Calculated properties

Y2ScInAl8N12 [Cm] by DFT-LDA (remark: doubtful: it includes the strain energy of another functional's geometry) => excess enthalpy over a mechanical mixture of Cm YScAl4N6 and Cm YInAl4N6 -1.696 meV/atom